Computed values

We ran harmonic transition-state theory on rev-vdW-DF2 on the reaction CHNC* → HCN* + C* on Mo(111) (remark: this method missed its lab check on barriers) and found that its log10 of the rate constant of the forward reaction in s⁻¹ at 200 °C is 2.9, its log10 of the rate constant of the forward reaction in s⁻¹ at 300 °C is 4.6, its log10 of the rate constant of the forward reaction in s⁻¹ at 400 °C is 5.9 and its log10(k<sub>rev</sub>/s⁻¹) at 300 °C, per site at unit coverages is -1.4.

When the reaction CH2CH* → CH2C* + H* on Co(0001) is calculated with harmonic transition-state theory on r2SCAN+rVV10//rev-vdW-DF2 (remark: the same calculation in rev-vdW-DF2 missed its lab check on barriers), the log10 of the rate constant of the forward reaction in s⁻¹ at 200 °C is 9.5, the log10 of the rate constant of the forward reaction in s⁻¹ at 300 °C is 10.2, the log10 of the rate constant of the forward reaction in s⁻¹ at 400 °C is 10.7 and the log10(k<sub>rev</sub>/s⁻¹) at 300 °C, per site at unit coverages is 7.8.

We ran harmonic transition-state theory on r2SCAN+rVV10//rev-vdW-DF2 on the reaction SiHN(CH3)2* → N(CH3)2* + SiH* on Si-terminated HfSi(210) (axes b < c < a) (remark: the same calculation in rev-vdW-DF2 missed its lab check on barriers) and found that its log10 of the rate constant of the forward reaction in s⁻¹ at 200 °C is 1.6, its log10 of the rate constant of the forward reaction in s⁻¹ at 300 °C is 3.7, its log10 of the rate constant of the forward reaction in s⁻¹ at 400 °C is 5.1 and its log10(k<sub>rev</sub>/s⁻¹) at 300 °C, per site at unit coverages is 8.9.

When the reaction AlH2(acac)* → AlH(acac)* + H* on Al-terminated θ-CuAl2(001) (acac: acetylacetonate) is calculated with harmonic transition-state theory on RPBE//rev-vdW-DF2 (remark: the surface itself rearranges), the log10 of the rate constant of the forward reaction in s⁻¹ at 200 °C is 6.3, the log10 of the rate constant of the forward reaction in s⁻¹ at 300 °C is 7.5, the log10 of the rate constant of the forward reaction in s⁻¹ at 400 °C is 8.4 and the log10(k<sub>rev</sub>/s⁻¹) at 300 °C, per site at unit coverages is 7.4.

When the reaction Ru(EtCp)(dmpd)* → Ru(EtCp)* + dmpd* on Ru(0001) precovered with 0.6 dmpd per nm² (1.59 nm² cell, dmpd: 2,4-dimethylpentadienyl) is calculated with harmonic transition-state theory on RPBE//rev-vdW-DF2 (remark: the path may rise further; only an estimate, as no saddle converged; may be too fast, as any rise to the separated fragments isn't counted; further bonds break past the saddle; the reactant is unbound in this method, so this means little), the log10 of the rate constant of the forward reaction in s⁻¹ at 200 °C is -1.5, the log10 of the rate constant of the forward reaction in s⁻¹ at 300 °C is 0.8 and the log10 of the rate constant of the forward reaction in s⁻¹ at 400 °C is 2.4.

When the HCO_ads → CO_ads + H_ads step on the Ru/Si-terminated surface of CsCl-type RuSi(110) is calculated with harmonic transition-state theory on RPBE//rev-vdW-DF2 (remark: the saddle is mainly another motion than the bond's breaking), the log10 of the rate constant of the forward reaction in s⁻¹ at 200 °C is 11.7, the log10 of the rate constant of the forward reaction in s⁻¹ at 300 °C is 12.1, the log10 of the rate constant of the forward reaction in s⁻¹ at 400 °C is 12.4 and the log10(k<sub>rev</sub>/s⁻¹) at 300 °C, per site at unit coverages is 0.6.

When the reaction P2* → 2 P* on Si-terminated C54-TiSi2(111) is calculated with harmonic transition-state theory on optB88-vdW//rev-vdW-DF2 (remark: the same calculation in rev-vdW-DF2 missed its lab check on barriers), the log10 of the rate constant of the forward reaction in s⁻¹ at 200 °C is 9.3, the log10 of the rate constant of the forward reaction in s⁻¹ at 300 °C is 9.9, the log10 of the rate constant of the forward reaction in s⁻¹ at 400 °C is 10.2 and the log10(k<sub>rev</sub>/s⁻¹) at 300 °C, per site at unit coverages is 8.5.

When the reaction Ir(EtCp)(cod)* → Ir(EtCp)* + cod* on Ir(111) (cod: 1,5-cyclooctadiene) is calculated with harmonic transition-state theory on r2SCAN+rVV10//rev-vdW-DF2 (remark: the same calculation in rev-vdW-DF2 missed its lab check on barriers; DFT didn't follow the whole path), the log10 of the rate constant of the forward reaction in s⁻¹ at 200 °C is -2.1, the log10 of the rate constant of the forward reaction in s⁻¹ at 300 °C is 0.6, the log10 of the rate constant of the forward reaction in s⁻¹ at 400 °C is 2.5, the log10(k<sub>rev</sub>/s⁻¹) at 300 °C, per site at unit coverages is -22.2 and the common logarithm of the reaction probability per molecule striking the surface from the gas at 300 °C is -3.4.

We ran harmonic transition-state theory on optB88-vdW//rev-vdW-DF2 on the reaction SiI3OH* → SiI2OH* + I* on Si-terminated Mo3Si(110) (remark: the same calculation in rev-vdW-DF2 missed its lab check on barriers; the barrier may be too low, as DFT didn't follow the whole path) and found that its log10 of the rate constant of the forward reaction in s⁻¹ at 200 °C is 8.8, its log10 of the rate constant of the forward reaction in s⁻¹ at 300 °C is 9.5, its log10 of the rate constant of the forward reaction in s⁻¹ at 400 °C is 10.0, its log10(k<sub>rev</sub>/s⁻¹) at 300 °C, per site at unit coverages is 4.2 and its common logarithm of the reaction probability per molecule striking the surface from the gas at 300 °C is 0.0.

When the reaction CO2* → CO* + O* on Al-terminated γ-TiAl(110) is calculated with harmonic transition-state theory on optB88-vdW//rev-vdW-DF2 (remark: the same calculation in rev-vdW-DF2 missed its lab check on barriers), the log10 of the rate constant of the forward reaction in s⁻¹ at 200 °C is 13.0, the log10 of the rate constant of the forward reaction in s⁻¹ at 300 °C is 13.1, the log10 of the rate constant of the forward reaction in s⁻¹ at 400 °C is 13.1, the log10(k<sub>rev</sub>/s⁻¹) at 300 °C, per site at unit coverages is -3.0 and the common logarithm of the reaction probability per molecule striking the surface from the gas at 300 °C is 0.0.

When the splitting of surface-bound SiH<sub>2</sub>F into surface-bound SiH<sub>2</sub> and one fluorine adatom on the molybdenum/silicon-terminated (110) face of tetragonal MoSi<sub>2</sub> is calculated with harmonic transition-state theory on optB88-vdW//rev-vdW-DF2 (remark: the same calculation in rev-vdW-DF2 missed its lab check on barriers), the log10 of the rate constant of the forward reaction in s⁻¹ at 200 °C is 5.1, the log10 of the rate constant of the forward reaction in s⁻¹ at 300 °C is 6.5, the log10 of the rate constant of the forward reaction in s⁻¹ at 400 °C is 7.6 and the log10(k<sub>rev</sub>/s⁻¹) at 300 °C, per site at unit coverages is 7.5.

When Co/Si-terminated CoSi(100): SiClOC(CH<sub>3</sub>)(CHC(CH<sub>3</sub>)(O))* -> acac* + SiCl* (acac: acetylacetonate) is calculated with harmonic transition-state theory on rev-vdW-DF2 (remark: this method missed its lab check on barriers; the saddle has no imaginary mode on a rigid slab), the log10 of the rate constant of the forward reaction in s⁻¹ at 200 °C is 6.8, the log10 of the rate constant of the forward reaction in s⁻¹ at 300 °C is 7.9, the log10 of the rate constant of the forward reaction in s⁻¹ at 400 °C is 8.7 and the log10(k<sub>rev</sub>/s⁻¹) at 300 °C, per site at unit coverages is 10.0.

We ran harmonic transition-state theory on optB88-vdW//rev-vdW-DF2 on the reaction Al(dmap)Cl2* → Al(dmap)Cl* + Cl* on Al/Ni-terminated NiAl(110) (dmap: 1-dimethylamino-2-propoxide) (remark: the same calculation in rev-vdW-DF2 missed its lab check on barriers; an adsorbate has partly split; the saddle has no imaginary mode on a rigid slab) and found that its log10 of the rate constant of the forward reaction in s⁻¹ at 200 °C is 10.5, its log10 of the rate constant of the forward reaction in s⁻¹ at 300 °C is 11.0 and its log10 of the rate constant of the forward reaction in s⁻¹ at 400 °C is 11.4.

When AlClI<sub>2</sub>(ads) → AlI<sub>2</sub>(ads) + Cl(ads) on IrAl(110) with mixed Al/Ir termination is calculated with harmonic transition-state theory on r2SCAN+rVV10//rev-vdW-DF2 (remark: the same calculation in rev-vdW-DF2 missed its lab check on barriers; further bonds break past the saddle), the log10 of the rate constant of the forward reaction in s⁻¹ at 200 °C is 3.4, the log10 of the rate constant of the forward reaction in s⁻¹ at 300 °C is 5.0, the log10 of the rate constant of the forward reaction in s⁻¹ at 400 °C is 6.1, the log10(k<sub>rev</sub>/s⁻¹) at 300 °C, per site at unit coverages is 12.2 and the common logarithm of the reaction probability per molecule striking the surface from the gas at 300 °C is 0.0.

We ran harmonic transition-state theory on rev-vdW-DF2 on the reaction O2* → 2 O* on Rh(111) precovered with 2.0 CH2CHCH2 per nm² (1.01 nm² cell) (remark: this method missed its lab check on clean surfaces' barriers) and found that its log10 of the rate constant of the forward reaction in s⁻¹ at 200 °C is 12.4, its log10 of the rate constant of the forward reaction in s⁻¹ at 300 °C is 12.5, its log10 of the rate constant of the forward reaction in s⁻¹ at 400 °C is 12.6 and its log10(k<sub>rev</sub>/s⁻¹) at 300 °C, per site at unit coverages is -10.5.

We ran harmonic transition-state theory on optB88-vdW//rev-vdW-DF2 on the elementary step HCO* + * → CO* + H* on tetragonal WSi<sub>2</sub>(112) with Si termination (remark: the same calculation in rev-vdW-DF2 missed its lab check on barriers) and found that its log10 of the rate constant of the forward reaction in s⁻¹ at 200 °C is 3.0, its log10 of the rate constant of the forward reaction in s⁻¹ at 300 °C is 5.0, its log10 of the rate constant of the forward reaction in s⁻¹ at 400 °C is 6.5 and its log10(k<sub>rev</sub>/s⁻¹) at 300 °C, per site at unit coverages is 4.0.

We ran harmonic transition-state theory on optB88-vdW//rev-vdW-DF2 on the reaction CH3CHCH2N(CH3)CH3* → CH3CCH2N(CH3)CH3* + H* on Ni/Si-terminated NiSi(111) (remark: the same calculation in rev-vdW-DF2 missed its lab check on barriers) and found that its log10 of the rate constant of the forward reaction in s⁻¹ at 200 °C is -0.1, its log10 of the rate constant of the forward reaction in s⁻¹ at 300 °C is 2.2, its log10 of the rate constant of the forward reaction in s⁻¹ at 400 °C is 3.8 and its log10(k<sub>rev</sub>/s⁻¹) at 300 °C, per site at unit coverages is 0.9.

When the elementary step CNH* → NH* + C* on CoSi<sub>2</sub>(110) with mixed Co/Si termination is calculated with harmonic transition-state theory on rev-vdW-DF2 (remark: this method missed its lab check on barriers), the log10 of the rate constant of the forward reaction in s⁻¹ at 200 °C is 0.1, the log10 of the rate constant of the forward reaction in s⁻¹ at 300 °C is 1.9, the log10 of the rate constant of the forward reaction in s⁻¹ at 400 °C is 3.2 and the log10(k<sub>rev</sub>/s⁻¹) at 300 °C, per site at unit coverages is -0.2.

We ran harmonic transition-state theory on optB88-vdW//rev-vdW-DF2 on the reaction cod* → cyclo[CH2CH2CHCHCH2CHCHCH]* + H* on Cu(111) (cod: 1,5-cyclooctadiene) (remark: the same calculation in rev-vdW-DF2 missed its lab check on barriers) and found that its log10 of the rate constant of the forward reaction in s⁻¹ at 200 °C is 1.8, its log10 of the rate constant of the forward reaction in s⁻¹ at 300 °C is 3.6, its log10 of the rate constant of the forward reaction in s⁻¹ at 400 °C is 5.0, its log10(k<sub>rev</sub>/s⁻¹) at 300 °C, per site at unit coverages is 8.1 and its common logarithm of the reaction probability per molecule striking the surface from the gas at 300 °C is -5.6.

We ran harmonic transition-state theory on RPBE//rev-vdW-DF2 on the decomposition SiClF<sub>3</sub>* → SiClF<sub>2</sub>* + F* over MnP-structured RhSi (011), Si termination, axes b < a < c (remark: the reactant is unbound in this method, so this means little) and found that its log10 of the rate constant of the forward reaction in s⁻¹ at 200 °C is 1.0, its log10 of the rate constant of the forward reaction in s⁻¹ at 300 °C is 2.9 and its log10 of the rate constant of the forward reaction in s⁻¹ at 400 °C is 4.3.

When the reaction SiI* + H* → HI* + Si* on Si-terminated Mo5Si3(110) is calculated with harmonic transition-state theory on optB88-vdW//rev-vdW-DF2 (remark: the same calculation in rev-vdW-DF2 missed its lab check on barriers), the base-10 logarithm of the per-site forward rate constant in s⁻¹ at 200 °C and unit coverages is -5.7, the base-10 logarithm of the per-site forward rate constant in s⁻¹ at 300 °C and unit coverages is -2.3, the base-10 logarithm of the per-site forward rate constant in s⁻¹ at 400 °C and unit coverages is 0.0 and the log10(k<sub>rev</sub>/s⁻¹) at 300 °C, per site at unit coverages is 12.1.

We ran harmonic transition-state theory on r2SCAN+rVV10//rev-vdW-DF2 on the decomposition of surface-bound AlH<sub>2</sub>Cl to surface-bound AlH<sub>2</sub> and chlorine adatom on W(110) (remark: the same calculation in rev-vdW-DF2 missed its lab check on barriers; the barrier may be far too high, as the path may not begin at the reactant's lowest pose) and found that its log10 of the rate constant of the forward reaction in s⁻¹ at 200 °C is 4.4, its log10 of the rate constant of the forward reaction in s⁻¹ at 300 °C is 5.8, its log10 of the rate constant of the forward reaction in s⁻¹ at 400 °C is 6.8, its log10(k<sub>rev</sub>/s⁻¹) at 300 °C, per site at unit coverages is 6.3 and its common logarithm of the reaction probability per molecule striking the surface from the gas at 300 °C is 0.0.

When the elementary step Ni(cyclo[CCHCHCHCH])(ads) → Ni(ads) + cyclo[CCHCHCHCH](ads) on the Ni(111) surface is calculated with harmonic transition-state theory on optB88-vdW//rev-vdW-DF2 (remark: the same calculation in rev-vdW-DF2 missed its lab check on barriers; the saddle has no imaginary mode on a rigid slab), the log10 of the rate constant of the forward reaction in s⁻¹ at 200 °C is 4.4, the log10 of the rate constant of the forward reaction in s⁻¹ at 300 °C is 5.9, the log10 of the rate constant of the forward reaction in s⁻¹ at 400 °C is 6.9 and the log10(k<sub>rev</sub>/s⁻¹) at 300 °C, per site at unit coverages is 12.2.

We ran harmonic transition-state theory on rev-vdW-DF2 on Ta(NH)I<sub>5</sub>* → TaI<sub>5</sub>* + NH* on the N-terminated ε-TaN(10-11) surface (remark: this method missed its lab check on barriers; a pose with a barely broken bond is lower; the path may rise further; the barrier may be far too high, as the path may not begin at the reactant's lowest pose; only an estimate, as no saddle converged; a reactant or product has no intact minimum) and found that its log10 of the rate constant of the forward reaction in s⁻¹ at 200 °C is 10.2, its log10 of the rate constant of the forward reaction in s⁻¹ at 300 °C is 10.8 and its log10 of the rate constant of the forward reaction in s⁻¹ at 400 °C is 11.1.